First-principles data

Within HSE06+D3(BJ), trigonal Hf3 S4 Te2 (P3m1) is found to have a lowest zone-center optical phonon frequency (negative if imaginary) of 22.76 cm^-1.
Within vdW-DF3-opt1, cubic Al1 Ca1 Hf1 Ir1 (F$\bar{4}$3m) is found to have an average volume per atom of 17.7 Å^3/atom.
Within DFT-r2SCAN, rhombohedral Fe1 Na1 S3 (R$\bar{3}$) is found to have an average volume per atom of 19.1 Å^3/atom.
monoclinic Cd4 S1 Se3 (Pm) ((001) biaxial strain, ε = +1.6%) was studied in r2SCANh, where its calculated E$_g$^dir equals 1.589 eV.
tetragonal Ba1 P2 Rh2 (I4/mmm) was studied in WC, where its N(E) within ~0.2 eV of E$_F$ equals 0.630 states/eV per atom.
Within MACE-MPA-0 (machine-learned potential), tetragonal Al1 Co2 La2 Si1 (P4mm) is found to have a formation energy from the elements of -0.51 eV/atom.
trigonal F6 Sr1 W1 (P312) was studied in DFT-r2SCAN, where its theoretical density equals 4.746 g/cc, its average nearest-neighbor distance equals 2.024 Å, its cell parameter a equals 5.373 Å, its unit-cell edge length c equals 5.394 Å and its mean distance between the tungsten site and the 6 closest atoms equals 1.967 Å.
Within GFN1-xTB (tight binding), monoclinic Al1 Ga1 In4 N6 (Pm) (uniaxial [100] strain of +1%) is found to have a strain energy per atom of 0.588 meV atom⁻¹ and a uniaxial stress (+ tensile, − compressive) of 0.945 GPa.
Within DFT-r2SCAN, tetragonal Ca2 Li1 N1 Te1 (P4/mmm) is found to have an effective mass of electrons of 0.32 mₑ.
Within DFT-r2SCAN, rhombohedral Cd3 S2 Se1 (R3m) is found to have a formation energy from the elements of -0.80 eV/atom.
Within DFT-HSE06, tetragonal Au2 Cu2 In1 Sn1 (I4mm) is found to have a N(E) within ~0.2 eV of E$_F$ of 0.238 states/eV per atom.
Within DFT-PBEsol, cubic F6 In2 Mg1 Mn1 (Fm$\bar{3}$m) is found to have a bulk modulus K of 75 GPa.
trigonal Pd4 S5 Se3 (P3m1) was studied in optB88-vdW, where its N(E) within ~0.4 eV of E$_F$ equals 0.373 states/eV per atom.
hexagonal C2 Nb4 S1 Sn1 (P$\bar{6}$m2) was studied in DFT-r2SCAN, where its room-temperature resistivity equals 24.8 micro-ohm cm.
Pb3Ge2S3Se2 (R3m) was studied in r2SCANh+SOC (remark: doubtful: the cells may differ in a second way, such as a distortion that only some of them made, so their differences needn't come from the stated change), where its calculated E$_g$^dir equals 0.845 eV.
cubic Al3 B1 N4 (P$\bar{4}$3m) ((110) biaxial strain, ε = +1%) was studied in DFT-r2SCAN, where its strain energy per atom equals 3.095 meV atom⁻¹ and its mean biaxial stress (tension positive) equals 5.313 GPa.